DFT results

Crystal; System; Functional; Remark; Result
amorphous In-Ga-Zn oxide (In:Ga:Zn = 2:1:2); "O atom (bonded to 3 In and 1 Zn; 3.44 Å from the defect) at interstitial H (charge -1; as a hydroxyl; nearest metals Zn at 2.5 Å, In at 2.7 Å, In at 2.8 Å, In at 3.0 Å and Zn at 3.1 Å)"; r2SCAN meta-GGA; "not checked against measurements; a learned potential made the glass; metals trap two of the electrons, and in HSE06 such forms are almost never as stable as charge +1; includes a lasting rearrangement of the glass; without the cell's charged background, about 0.2 eV higher per unit of positive charge; with the core hole its sign may differ"; "initial-state O 1s binding-energy shift (relative to its element's mean in the defect-free film) -0.20 eV; initial-state O 1s binding-energy shift (relative to the same atom without the defect) -0.43 eV"
amorphous Ga2O3; "O atom (bonded to 3 Ga; 2.73 Å from the defect) at an O vacancy (charge +2; the missing O was bonded to 3 Ga; nearest metals Ga at 2.2 Å, Ga at 2.5 Å, Ga at 2.5 Å, Ga at 3.0 Å and Ga at 3.6 Å)"; r2SCAN meta-GGA; "not checked against measurements; a learned potential made the glass; without the cell's charged background, about 0.2 eV higher per unit of positive charge; with the core hole its sign may differ"; "initial-state O 1s binding-energy shift (relative to its element's mean in the defect-free film) 0.45 eV; initial-state O 1s binding-energy shift (relative to the same atom without the defect) -0.02 eV"
a-InGaZnO (In:Ga:Zn = 2:3:1); "O atom (bonded to 2 Ga and 1 Zn; to 2 Ga and 2 Zn without the defect; 3.72 Å from the defect) at interstitial H (charge -1; as a hydroxyl; nearest metals Zn at 2.3 Å, Ga at 2.5 Å, In at 2.7 Å, In at 3.0 Å and Ga at 3.1 Å)"; r2SCAN meta-GGA; "not checked against measurements; a learned potential made the glass; it may ionize in a larger cell; metals trap two of the electrons, and in HSE06 such forms are almost never as stable as charge +1; includes a lasting rearrangement of the glass; without the cell's charged background, about 0.2 eV higher per unit of positive charge; with the core hole its sign may differ"; "initial-state O 1s binding-energy shift (relative to its element's mean in the defect-free film) -0.08 eV; initial-state O 1s binding-energy shift (relative to the same atom without the defect) -0.34 eV"
amorphous In-Ga-O with In:Ga = 3:1; "O atom (bonded to 3 In; 2.84 Å from the defect) at an O vacancy holding one H (charge -1; as H on metal; the missing O was bonded to 3 In and 1 Ga; nearest metals In at 2.1 Å, In at 2.2 Å, Ga at 2.5 Å, In at 2.7 Å and In at 3.6 Å)"; r2SCAN meta-GGA; "not checked against measurements; a learned potential made the glass; it may ionize in a larger cell; metals trap two of the electrons, and in HSE06 such forms are almost never as stable as charge +1; without the cell's charged background, about 0.2 eV higher per unit of positive charge; with the core hole its sign may differ"; "initial-state O 1s binding-energy shift (relative to its element's mean in the defect-free film) -0.32 eV; initial-state O 1s binding-energy shift (relative to the same atom without the defect) -0.08 eV"
amorphous InGaZnO4 (cooled at 3 K/ps); "O atom (bonded to 2 In and 1 Ga; 3.21 Å from the defect) at an O vacancy holding two H (charge +2; as one H on metal and a hydroxyl; the missing O was bonded to 2 In and 2 Zn; nearest metals In at 2.1 Å, In at 2.1 Å, Zn at 2.2 Å, Zn at 2.5 Å and Ga at 3.4 Å)"; r2SCAN meta-GGA; "not checked against measurements; a learned potential made the glass; without the cell's charged background, about 0.2 eV higher per unit of positive charge; with the core hole its sign may differ"; "initial-state O 1s binding-energy shift (relative to its element's mean in the defect-free film) -0.10 eV; initial-state O 1s binding-energy shift (relative to the same atom without the defect) 0.12 eV"
a-InGaZnO (In:Ga:Zn = 2:1:3); "O atom (neighbours Zn at 1.88 Å (which has 4 O), Zn at 1.91 Å (4 O), Zn at 1.93 Å (4 O); 2.98 Å from the defect) at an O vacancy (charge 0; the missing O was bonded to 2 In, 1 Ga and 1 Zn; nearest metals In at 2.3 Å, In at 2.4 Å, Zn at 2.5 Å, Ga at 3.0 Å and Zn at 3.2 Å)"; r2SCAN meta-GGA; "not checked against measurements; a learned potential made the glass; with the core hole its sign may differ"; "initial-state O 1s binding-energy shift (relative to its element's mean in the defect-free film) -0.62 eV; initial-state O 1s binding-energy shift (relative to the same atom without the defect) -0.49 eV"
a-InGaZnO (In:Ga:Zn = 1:2:1); "O atom (bonded to 2 In, 1 Ga and 1 Zn; 3.79 Å from the defect) at interstitial H (charge -1; as a hydroxyl; nearest metals In at 2.7 Å, In at 2.9 Å, Ga at 3.1 Å, Ga at 3.2 Å and In at 3.2 Å)"; r2SCAN meta-GGA; "not checked against measurements; a learned potential made the glass; metals trap two of the electrons, and in HSE06 such forms are almost never as stable as charge +1; includes a lasting rearrangement of the glass; without the cell's charged background, about 0.2 eV higher per unit of positive charge; with the core hole its sign may differ"; "initial-state O 1s binding-energy shift (relative to its element's mean in the defect-free film) -0.29 eV; initial-state O 1s binding-energy shift (relative to the same atom without the defect) -0.69 eV"
amorphous Ga-Zn-O with Ga:Zn = 5:1; "O atom (bonded to 3 Ga; 3.75 Å from the defect) at an O vacancy with one H 2.0 Å away (charge -1; as H on metal; the missing O was bonded to 3 Ga; the metals nearest to the vacant site are Ga at 1.2 Å, Ga at 1.5 Å, Ga at 2.9 Å, Ga at 3.3 Å and Ga at 3.5 Å)"; r2SCAN meta-GGA; "not checked against measurements; a learned potential made the glass; metals trap two of the electrons; includes a lasting rearrangement of the glass; without the cell's charged background, about 0.2 eV higher per unit of positive charge; with the core hole its sign may differ"; "initial-state O 1s binding-energy shift (relative to its element's mean in the defect-free film) -1.01 eV; initial-state O 1s binding-energy shift (relative to the same atom without the defect) -1.03 eV"
amorphous In-Ga oxide (In:Ga = 1:1); "O atom (bonded to 3 In; 3.13 Å from the defect) at an O vacancy (charge 0; the missing O was bonded to 2 In and 2 Ga; nearest metals In at 2.0 Å, Ga at 2.0 Å, Ga at 2.4 Å, In at 2.9 Å and In at 3.4 Å)"; r2SCAN meta-GGA; "not checked against measurements; a learned potential made the glass; with the core hole its sign may differ"; "initial-state O 1s binding-energy shift (relative to its element's mean in the defect-free film) -0.31 eV; initial-state O 1s binding-energy shift (relative to the same atom without the defect) -0.12 eV"
amorphous In2O3; O vacancy holding two H (charge 0); r2SCAN meta-GGA; "not checked against measurements; a learned potential made the glass; with the core hole its sign may differ; some sites aren't minima in HSE06; some sites include a lasting rearrangement of the glass"; "initial-state O 1s binding-energy shift (averaged over the O within 4 Å of the defect, relative to the same atoms without it, mean over 7 sites) -0.02 eV; initial-state O 1s binding-energy shift (averaged over the O within 4 Å of the defect, relative to the same atoms without it, lowest of 7 sites) -0.11 eV; initial-state O 1s binding-energy shift (averaged over the O within 4 Å of the defect, relative to the same atoms without it, highest of 7 sites) 0.06 eV; scatter (1σ) of the initial-state O 1s binding-energy shift (among 7 sites, each averaged over the O within 4 Å of the defect, relative to the same atoms without it) 0.07 eV"
a-InGaZnO (In:Ga:Zn = 3:1:1); "O atom (bonded to 4 In; 3.44 Å from the defect) at an O vacancy holding two H (charge +2; as one H on metal and a hydroxyl; the missing O was bonded to 1 In and 2 Ga; nearest metals Ga at 1.9 Å, Ga at 2.2 Å, In at 2.8 Å, In at 3.4 Å and In at 3.5 Å)"; r2SCAN meta-GGA; "not checked against measurements; a learned potential made the glass; without the cell's charged background, about 0.2 eV higher per unit of positive charge; with the core hole its sign may differ"; "initial-state O 1s binding-energy shift (relative to its element's mean in the defect-free film) 0.30 eV; initial-state O 1s binding-energy shift (relative to the same atom without the defect) 0.31 eV"
amorphous In-Zn-O with In:Zn = 1:5; "O atom (of a hydroxyl; neighbours Zn at 2.04 Å (which has 4 O), Zn at 2.13 Å (4 O), Zn at 2.17 Å (5 O); H at 0.975 Å; 0.97 Å from the defect) at interstitial H (charge +1; as a hydroxyl; nearest metals Zn at 2.4 Å, Zn at 2.4 Å, Zn at 2.5 Å, Zn at 2.8 Å and Zn at 2.8 Å)"; r2SCAN meta-GGA; "not checked against measurements; a learned potential made the glass; without the cell's charged background, about 0.2 eV higher per unit of positive charge; with the core hole its sign may differ"; "initial-state O 1s binding-energy shift (relative to its element's mean in the defect-free film) 0.90 eV; initial-state O 1s binding-energy shift (relative to the same atom without the defect) 1.58 eV"
a-InGaZnO (In:Ga:Zn = 4:2:3); "O atom (bonded to 1 In, 1 Ga and 2 Zn; 2.97 Å from the defect) at an O vacancy (charge 0; the missing O was bonded to 1 In, 1 Ga and 1 Zn; nearest metals Ga at 1.7 Å, Zn at 1.9 Å, In at 2.4 Å, Zn at 3.0 Å and Zn at 3.5 Å)"; r2SCAN meta-GGA; "not checked against measurements; a learned potential made the glass; with the core hole its sign may differ"; "initial-state O 1s binding-energy shift (relative to its element's mean in the defect-free film) -0.46 eV; initial-state O 1s binding-energy shift (relative to the same atom without the defect) 0.12 eV"
a-InGaZnO (In:Ga:Zn = 1:3:6); "O atom (bonded to 1 In, 1 Ga and 1 Zn; 2.87 Å from the defect) at an O vacancy (charge 0; the missing O was bonded to 1 Ga and 3 Zn; nearest metals Ga at 1.6 Å, Zn at 1.7 Å, Zn at 1.8 Å, Zn at 2.7 Å and Zn at 3.0 Å)"; r2SCAN meta-GGA; "not checked against measurements; a learned potential made the glass; with the core hole its sign may differ"; "initial-state O 1s binding-energy shift (relative to its element's mean in the defect-free film) -0.21 eV; initial-state O 1s binding-energy shift (relative to the same atom without the defect) -0.12 eV"
amorphous In-Zn-O with In:Zn = 2:1; "O atom (bonded to 3 In and 1 Zn; 4.00 Å from the defect) at two interstitial H from a split H2 (charge 0; as one H on metal and a hydroxyl; the metals nearest to either H are Zn at 1.7 Å, In at 2.1 Å, In at 2.6 Å, In at 2.8 Å and In at 2.9 Å)"; r2SCAN meta-GGA; "not checked against measurements; a learned potential made the glass; with the core hole its sign may differ"; "initial-state O 1s binding-energy shift (relative to its element's mean in the defect-free film) 0.81 eV; initial-state O 1s binding-energy shift (relative to the same atom without the defect) 0.02 eV"
amorphous In-Zn oxide (In:Zn = 1:3); O atom (neighbours Zn at 1.95 Å (which has 4 O), In at 2.09 Å (5 O), In at 2.16 Å (6 O), In at 2.32 Å (6 O)), defect-free, quenched sample 7; r2SCAN meta-GGA; "not checked against measurements; a learned potential made the glass"; initial-state O 1s binding-energy shift (relative to its element's mean in the defect-free film) 0.22 eV
a-InGaZnO (In:Ga:Zn = 1:4:1); "O atom (bonded to 1 In and 2 Ga; 2.75 Å from the defect) at an O vacancy holding one H (charge +1; as H on metal; the missing O was bonded to 3 Ga; nearest metals Ga at 1.8 Å, Ga at 2.0 Å, Ga at 2.5 Å, Ga at 3.4 Å and In at 3.6 Å)"; r2SCAN meta-GGA; "not checked against measurements; a learned potential made the glass; without the cell's charged background, about 0.2 eV higher per unit of positive charge; with the core hole its sign may differ"; "initial-state O 1s binding-energy shift (relative to its element's mean in the defect-free film) 0.35 eV; initial-state O 1s binding-energy shift (relative to the same atom without the defect) 0.14 eV"
amorphous Ga-Zn oxide (Ga:Zn = 1:1); "O atom (bonded to 2 Ga and 1 Zn; 3.49 Å from the defect) at interstitial H (charge -1; as a hydroxyl; nearest metals Zn at 2.2 Å, Zn at 2.3 Å, Ga at 2.4 Å, Ga at 2.5 Å and Zn at 2.6 Å)"; r2SCAN meta-GGA; "not checked against measurements; a learned potential made the glass; metals trap two of the electrons; includes a lasting rearrangement of the glass; without the cell's charged background, about 0.2 eV higher per unit of positive charge; with the core hole its sign may differ"; "initial-state O 1s binding-energy shift (relative to its element's mean in the defect-free film) -0.29 eV; initial-state O 1s binding-energy shift (relative to the same atom without the defect) 0.00 eV"
amorphous Ga-Zn-O with Ga:Zn = 1:5; "O atom (bonded to 1 Ga and 3 Zn; 2.85 Å from the defect) at an O vacancy holding one H (charge +1; as H on metal; the missing O was bonded to 1 Ga and 3 Zn; nearest metals Ga at 1.7 Å, Zn at 2.0 Å, Zn at 2.3 Å, Zn at 2.4 Å and Zn at 3.4 Å)"; r2SCAN meta-GGA; "not checked against measurements; a learned potential made the glass; without the cell's charged background, about 0.2 eV higher per unit of positive charge; with the core hole its sign may differ"; "initial-state O 1s binding-energy shift (relative to its element's mean in the defect-free film) 0.13 eV; initial-state O 1s binding-energy shift (relative to the same atom without the defect) 0.24 eV"
amorphous In-Ga-O with In:Ga = 2:1; "O atom (bonded to 3 In; 1.80 Å from the defect) at interstitial H (charge +1; as a hydroxyl; nearest metals In at 2.5 Å, In at 2.5 Å, In at 2.8 Å, In at 3.0 Å and In at 3.1 Å)"; r2SCAN meta-GGA; "not checked against measurements; a learned potential made the glass; without the cell's charged background, about 0.2 eV higher per unit of positive charge; with the core hole its sign may differ"; "initial-state O 1s binding-energy shift (relative to its element's mean in the defect-free film) 0.01 eV; initial-state O 1s binding-energy shift (relative to the same atom without the defect) 0.35 eV"
a-InGaZnO (In:Ga:Zn = 1:1:4); "O atom (bonded to 2 In and 2 Zn; 4.00 Å from the defect) at an O vacancy holding one H (charge -1; as H on metal; the missing O was bonded to 1 Ga and 2 Zn; nearest metals Ga at 1.6 Å, Zn at 1.7 Å, Zn at 2.3 Å, Zn at 3.1 Å and Zn at 3.2 Å)"; r2SCAN meta-GGA; "not checked against measurements; a learned potential made the glass; metals trap two of the electrons, and in HSE06 such forms are almost never as stable as charge +1; without the cell's charged background, about 0.2 eV higher per unit of positive charge; with the core hole its sign may differ"; "initial-state O 1s binding-energy shift (relative to its element's mean in the defect-free film) -0.23 eV; initial-state O 1s binding-energy shift (relative to the same atom without the defect) -0.02 eV"
amorphous In-Ga-O with In:Ga = 1:2; "O atom (bonded to 1 In and 2 Ga; 3.44 Å from the defect) at interstitial H (charge +1; as a hydroxyl; nearest metals Ga at 2.4 Å, Ga at 2.4 Å, Ga at 3.0 Å, Ga at 3.1 Å and In at 3.4 Å)"; r2SCAN meta-GGA; "not checked against measurements; a learned potential made the glass; without the cell's charged background, about 0.2 eV higher per unit of positive charge; with the core hole its sign may differ"; "initial-state O 1s binding-energy shift (relative to its element's mean in the defect-free film) -0.82 eV; initial-state O 1s binding-energy shift (relative to the same atom without the defect) 0.01 eV"
amorphous Ga-Zn-O with Ga:Zn = 1:2; "O atom (bonded to 1 Ga and 2 Zn; 3.61 Å from the defect) at an O vacancy holding two H (charge +2; as one H on metal and a hydroxyl; the missing O was bonded to 4 Zn; nearest metals Zn at 1.8 Å, Zn at 1.9 Å, Zn at 2.1 Å, Zn at 2.4 Å and Zn at 3.4 Å)"; r2SCAN meta-GGA; "not checked against measurements; a learned potential made the glass; without the cell's charged background, about 0.2 eV higher per unit of positive charge; with the core hole its sign may differ"; "initial-state O 1s binding-energy shift (relative to its element's mean in the defect-free film) -0.09 eV; initial-state O 1s binding-energy shift (relative to the same atom without the defect) 0.04 eV"
a-InGaZnO (In:Ga:Zn = 3:2:1); "O atom (bonded to 2 In and 1 Ga; 3.01 Å from the defect) at an O vacancy (charge 0; the missing O was bonded to 3 In and 1 Ga; nearest metals Ga at 1.6 Å, In at 2.0 Å, In at 2.6 Å, In at 2.6 Å and In at 3.6 Å)"; r2SCAN meta-GGA; "not checked against measurements; a learned potential made the glass; with the core hole its sign may differ"; "initial-state O 1s binding-energy shift (relative to its element's mean in the defect-free film) 0.23 eV; initial-state O 1s binding-energy shift (relative to the same atom without the defect) 0.03 eV"
a-InGaZnO (In:Ga:Zn = 1:1:2); "O atom (bonded to 3 In and 1 Zn; 3.19 Å from the defect) at an O vacancy with one H 2.2 Å away (charge -1; as H on metal; the missing O was bonded to 2 Ga and 1 Zn; the metals nearest to the vacant site are Ga at 1.6 Å, Zn at 1.7 Å, Ga at 2.7 Å, Zn at 3.1 Å and Zn at 3.2 Å)"; r2SCAN meta-GGA; "not checked against measurements; a learned potential made the glass; metals trap two of the electrons, and in HSE06 such forms are almost never as stable as charge +1; includes a lasting rearrangement of the glass; without the cell's charged background, about 0.2 eV higher per unit of positive charge; with the core hole its sign may differ"; "initial-state O 1s binding-energy shift (relative to its element's mean in the defect-free film) -0.20 eV; initial-state O 1s binding-energy shift (relative to the same atom without the defect) -0.07 eV"
amorphous Ga-Zn-O with Ga:Zn = 2:1; "O atom (bonded to 2 Ga and 1 Zn; 3.73 Å from the defect) at interstitial H (charge -1; as a hydroxyl; nearest metals Ga at 2.4 Å, Zn at 2.5 Å, Zn at 3.1 Å, Ga at 3.1 Å and Zn at 3.2 Å)"; r2SCAN meta-GGA; "not checked against measurements; a learned potential made the glass; it may ionize in a larger cell; metals trap two of the electrons; without the cell's charged background, about 0.2 eV higher per unit of positive charge; with the core hole its sign may differ"; "initial-state O 1s binding-energy shift (relative to its element's mean in the defect-free film) 0.18 eV; initial-state O 1s binding-energy shift (relative to the same atom without the defect) -0.17 eV"
a-InGaZnO (In:Ga:Zn = 5:1:3); "O atom (bonded to 2 In and 2 Zn; 3.56 Å from the defect) at an O vacancy (charge 0; the missing O was bonded to 3 In and 1 Zn; nearest metals Zn at 1.7 Å, In at 2.0 Å, In at 2.2 Å, In at 2.8 Å and Zn at 3.0 Å)"; r2SCAN meta-GGA; "not checked against measurements; a learned potential made the glass; it may ionize in a larger cell; with the core hole its sign may differ"; "initial-state O 1s binding-energy shift (relative to its element's mean in the defect-free film) 0.03 eV; initial-state O 1s binding-energy shift (relative to the same atom without the defect) -0.10 eV"
amorphous In-Ga-O with In:Ga = 1:5; "O atom (bonded to 3 Ga; 3.48 Å from the defect) at an O vacancy holding two H (charge 0; as two H on metals; the missing O was bonded to 3 Ga; nearest metals Ga at 1.9 Å, Ga at 2.0 Å, Ga at 2.1 Å, Ga at 3.7 Å and Ga at 3.9 Å)"; r2SCAN meta-GGA; "not checked against measurements; a learned potential made the glass; with the core hole its sign may differ"; "initial-state O 1s binding-energy shift (relative to its element's mean in the defect-free film) 0.11 eV; initial-state O 1s binding-energy shift (relative to the same atom without the defect) 0.13 eV"
a-InGaZnO (In:Ga:Zn = 5:1:6); "O atom (neighbours Zn at 2.00 Å (which has 4 O), In at 2.09 Å (4 O), Zn at 2.11 Å (4 O), In at 2.30 Å (6 O); 2.69 Å from the defect) at an O vacancy (charge +2; the missing O was bonded to 2 In and 2 Zn; nearest metals Zn at 2.1 Å, In at 2.2 Å, In at 2.3 Å, Zn at 2.4 Å and Zn at 3.2 Å)"; r2SCAN meta-GGA; "not checked against measurements; a learned potential made the glass; without the cell's charged background, about 0.2 eV higher per unit of positive charge; with the core hole its sign may differ"; "initial-state O 1s binding-energy shift (relative to its element's mean in the defect-free film) 0.66 eV; initial-state O 1s binding-energy shift (relative to the same atom without the defect) 0.96 eV"
amorphous In-Zn-O with In:Zn = 1:2; "O atom (bonded to 1 In and 3 Zn; 3.33 Å from the defect) at an O vacancy holding two H (charge +2; as one H on metal and a hydroxyl; the missing O was bonded to 2 In and 1 Zn; nearest metals Zn at 1.9 Å, In at 2.0 Å, In at 2.0 Å, In at 3.2 Å and Zn at 3.9 Å)"; r2SCAN meta-GGA; "not checked against measurements; a learned potential made the glass; without the cell's charged background, about 0.2 eV higher per unit of positive charge; with the core hole its sign may differ"; "initial-state O 1s binding-energy shift (relative to its element's mean in the defect-free film) 0.36 eV; initial-state O 1s binding-energy shift (relative to the same atom without the defect) -0.06 eV"
a-InGaZnO (In:Ga:Zn = 10:1:1); O atom (neighbours In at 2.08 Å (which has 5 O), In at 2.09 Å (5 O), In at 2.19 Å (5 O), In at 2.39 Å (6 O)), defect-free, quenched sample 5; r2SCAN meta-GGA; "not checked against measurements; a learned potential made the glass"; initial-state O 1s binding-energy shift (relative to its element's mean in the defect-free film) 0.64 eV